Mg2ScPd2 (#12) by r2SCAN → DOS within ~0.2 eV of EF 0.465 states/eV per atom